monoclinic Al2GeSi (space group Cm) / DFT (PBEsol) / theoretical density 3.731 g/cm3 / average nearest-neighbour interatomic distance 2.550 angstrom / unit-cell parameter a 5.400 angstrom / b lattice parameter 5.168 angstrom / lattice constant c 5.431 angstrom / conventional unit cell angle β 114.7 degrees
monoclinic In2Ge2ScGaS6 (space group C2) / DFT (r2SCAN) / theoretical density 4.309 g/cm3 / mean distance d_avg of the 6 nearest atoms from the S site 2.824 angstrom
tetragonal Sr2CaRuS6 (space group I4/m) / DFT (r2SCAN) / theoretical density 3.782 g/cm3 / average nearest-neighbour interatomic distance 2.491 angstrom / unit-cell parameter a 6.319 angstrom / lattice constant c 11.19 angstrom / mean radius of the first coordination shell around the sulfur site 2.312 angstrom
PdV2O6 (space group C2/m) / DFT (PBEsol) / theoretical density 3.773 g/cm3 / average nearest-neighbour interatomic distance 1.739 angstrom / unit-cell parameter a 14.12 angstrom / b lattice parameter 3.585 angstrom / lattice constant c 5.292 angstrom / conventional unit cell angle β 90.88 degrees
rhombohedral Li3SbS3Te (space group R3m) / DFT (r2SCAN) / theoretical density 2.495 g/cm3 / average nearest-neighbour interatomic distance 2.435 angstrom / unit-cell parameter a 9.214 angstrom / lattice constant c 9.950 angstrom / mean distance d_avg of the 3 nearest atoms from the Sb site 2.351 angstrom
tetragonal ZrTi5Zn2In4 (space group I4mm) / DFT (r2SCAN) / theoretical density 6.994 g/cm3 / average nearest-neighbour interatomic distance 2.871 angstrom / unit-cell parameter a 4.205 angstrom / lattice constant c 24.72 angstrom / mean nearest-neighbour (NN) distance of zirconium for a coordination number of 12 2.970 angstrom / mean nearest-neighbour (NN) distance of titanium for a coordination number of 12 2.953 angstrom
rhombohedral GaSi2Ge (space group R3m) / DFT (r2SCAN) / theoretical density 4.556 g/cm3 / average nearest-neighbour interatomic distance 2.604 angstrom / unit-cell parameter a 3.741 angstrom / lattice constant c 17.91 angstrom / mean distance d_avg of the 7 nearest atoms from the Si site 2.666 angstrom
tetragonal La2RhZnC (space group P4/mmm) / DFT (r2SCAN) / theoretical density 6.841 g/cm3 / average nearest-neighbour interatomic distance 2.507 angstrom / unit-cell parameter a 5.361 angstrom / lattice constant c 3.869 angstrom / mean distance d_avg of the 8 nearest atoms from the Zn site 3.306 angstrom
tetragonal CaRu2GeP (space group I4mm) / DFT (r2SCAN) / theoretical density 6.779 g/cm3 / average nearest-neighbour interatomic distance 2.507 angstrom / unit-cell parameter a 4.139 angstrom / lattice constant c 9.887 angstrom / mean distance d_avg of the 22 nearest atoms from the Ca site 3.422 angstrom
BaIrNiZn (space group R3m) / DFT (r2SCAN) / theoretical density 8.626 g/cm3 / average nearest-neighbour interatomic distance 2.628 angstrom / unit-cell parameter a 4.280 angstrom / lattice constant c 16.52 angstrom / mean distance d_avg of the 6 nearest atoms from the Zn site 2.527 angstrom
rhombohedral NaIrF6 (space group R-3), -1.5% uniaxial strain along [1-100] / DFT (r2SCAN) / theoretical density 4.749 g/cm3 / average nearest-neighbour interatomic distance 1.934 angstrom
B1 ZnO / r2SCAN+D3(BJ) / theoretical density 7.034 g/cm3 / average nearest-neighbour interatomic distance 2.126 angstrom / unit-cell parameter a 4.251 angstrom / mean distance d_avg of the 2 nearest atoms from the Zn site 2.126 angstrom [experimental value: density = 6.91 g/cm³ (rock salt), a = 4.28 Å (NaCl type)]
SrAgZn (space group Imm2) / DFT (r2SCAN) / theoretical density 5.879 g/cm3 / average nearest-neighbour interatomic distance 2.907 angstrom / unit-cell parameter a 4.742 angstrom / b lattice parameter 7.849 angstrom / lattice constant c 7.919 angstrom / mean distance d_avg of the 4 nearest atoms from the Zn site 2.772 angstrom
tetragonal Al4N2PAs (space group I-42m) / DFT (r2SCAN) / theoretical density 3.301 g/cm3 / average nearest-neighbour interatomic distance 2.077 angstrom / unit-cell parameter a 4.969 angstrom / lattice constant c 9.855 angstrom / mean nearest-neighbour (NN) distance of aluminum for a coordination number of 4 2.159 angstrom
Sr4Ir4CdInSi2 (space group I4mm) / DFT (r2SCAN) / theoretical density 7.944 g/cm3 / average nearest-neighbour interatomic distance 2.705 angstrom / unit-cell parameter a 6.163 angstrom / lattice constant c 15.44 angstrom / mean nearest-neighbour (NN) distance of indium for a coordination number of 4 2.712 angstrom / mean nearest-neighbour (NN) distance of cadmium for a coordination number of 4 2.782 angstrom
hexagonal Zr3Nb3SiAs2 (space group P-62m) / DFT (r2SCAN) / theoretical density 7.421 g/cm3 / average nearest-neighbour interatomic distance 2.700 angstrom / unit-cell parameter a 7.167 angstrom / lattice constant c 3.674 angstrom / mean distance d_avg of the 12 nearest atoms from the Nb site 2.958 angstrom
tetragonal AlPt (space group P4/mmm) / DFT (r2SCAN) / theoretical density 12.79 g/cm3 / average nearest-neighbour interatomic distance 2.656 angstrom / unit-cell parameter a 3.051 angstrom / lattice constant c 3.098 angstrom / mean distance d_avg of the 12 nearest atoms from the Al site 2.787 angstrom [experimental value: AlPt (P213): density = 12.8 g/cm³ (X-ray)]
hexagonal ZrNiSi (space group P63mc) / DFT (PBEsol) / theoretical density 6.603 g/cm3 / average nearest-neighbour interatomic distance 2.445 angstrom / unit-cell parameter a 3.999 angstrom / lattice constant c 6.464 angstrom / mean distance d_avg of the 14 nearest atoms from the Zr site 2.888 angstrom
cubic Sr3Li (space group Pm-3m) / DFT (PBEsol) / theoretical density 2.480 g/cm3 / average nearest-neighbour interatomic distance 3.997 angstrom / mean nearest-neighbour (NN) distance of strontium for a coordination number of 12 3.997 angstrom / mean nearest-neighbour (NN) distance of lithium for a coordination number of 12 3.997 angstrom
cubic La3CAs (space group Pm-3m) / DFT (r2SCAN) / theoretical density 6.294 g/cm3 / average nearest-neighbour interatomic distance 2.763 angstrom / unit-cell parameter a 5.103 angstrom / mean distance d_avg of the 12 nearest atoms from the As site 3.608 angstrom
NaAlSbH (space group R3m) / DFT (r2SCAN) / theoretical density 3.042 g/cm3 / average nearest-neighbour interatomic distance 2.145 angstrom / unit-cell parameter a 4.285 angstrom / lattice constant c 17.79 angstrom / mean distance d_avg of the 3 nearest atoms from the Na site 2.633 angstrom
cubic Hf3SnO8 (space group P-43m) / DFT (r2SCAN) / theoretical density 9.899 g/cm3 / average nearest-neighbour interatomic distance 2.055 angstrom / unit-cell parameter a 5.082 angstrom / mean distance d_avg of the 4 nearest atoms from the Sn site 1.974 angstrom
tetragonal HfTiO4 (space group I41md) / DFT (r2SCAN) / theoretical density 7.000 g/cm3 / average nearest-neighbour interatomic distance 1.970 angstrom / unit-cell parameter a 6.678 angstrom / lattice constant c 6.177 angstrom / mean distance d_avg of the 6 nearest atoms from the Hf site 2.073 angstrom [experimental value: HfTiO4 (Pbcn): density = 7.21 g/cm³]
TiCu2Al (space group Fm-3m), +1% biaxial strain in the (110) plane / DFT (r2SCAN) / theoretical density 6.189 g/cm3 / average nearest-neighbour interatomic distance 2.585 angstrom / shortest Cu nearest-neighbour distance 2.582 angstrom / maximum first-shell bond length around copper 2.620 angstrom / out-of-plane strain normal to (110) -0.668 %
tetragonal KAlGeO4 (space group I-4) / DFT (r2SCAN) / theoretical density 2.992 g/cm3 / average nearest-neighbour interatomic distance 1.883 angstrom / unit-cell parameter a 5.419 angstrom / lattice constant c 7.662 angstrom / mean distance d_avg of the 4 nearest atoms from the Ge site 1.740 angstrom
Hg6SSe2Te3 (space group P3m1) / DFT (r2SCAN) / theoretical density 7.704 g/cm3 / average nearest-neighbour interatomic distance 2.704 angstrom / unit-cell parameter a 4.480 angstrom / lattice constant c 22.02 angstrom / mean distance d_avg of the 4 nearest atoms from the Hg site 2.750 angstrom
KAg2BiCl6 (space group R-3) / DFT (r2SCAN) / theoretical density 3.633 g/cm3 / average nearest-neighbour interatomic distance 2.763 angstrom / unit-cell parameter a 6.938 angstrom / lattice constant c 22.25 angstrom / mean nearest-neighbour (NN) distance of silver for a coordination number of 3 2.717 angstrom
orthorhombic Mg2ZnSSe2 (space group Imm2) / DFT (r2SCAN) / theoretical density 3.527 g/cm3 / average nearest-neighbour interatomic distance 2.434 angstrom / unit-cell parameter a 4.052 angstrom / b lattice parameter 12.29 angstrom / lattice constant c 5.750 angstrom / mean distance d_avg of the 4 nearest atoms from the Mg site 2.531 angstrom
orthorhombic MgCdSe2 (space group Pmmn) / DFT (r2SCAN) / theoretical density 5.604 g/cm3 / average nearest-neighbour interatomic distance 2.758 angstrom / unit-cell parameter a 3.953 angstrom / b lattice parameter 5.576 angstrom / lattice constant c 7.923 angstrom / mean nearest-neighbour (NN) distance of selenium for a coordination number of 6 2.795 angstrom
triclinic K4ICl7 (space group P1) / DFT (PBEsol) / theoretical density 2.190 g/cm3 / average nearest-neighbour interatomic distance 2.707 angstrom / lattice constant c 10.03 angstrom / mean Cl NN distance 2.417 angstrom / mean I NN distance 2.901 angstrom
trigonal Ga3Al5P8 (space group P3m1) / DFT (r2SCAN) / theoretical density 3.002 g/cm3 / average nearest-neighbour interatomic distance 2.366 angstrom / unit-cell parameter a 3.858 angstrom / lattice constant c 25.40 angstrom / mean distance d_avg of the 4 nearest atoms from the P site 2.369 angstrom
rhombohedral NaKH2 (space group R3m) / DFT (r2SCAN) / theoretical density 1.464 g/cm3 / average nearest-neighbour interatomic distance 2.589 angstrom / unit-cell parameter a 3.597 angstrom / lattice constant c 19.47 angstrom / mean distance d_avg of the 6 nearest atoms from the Na site 2.555 angstrom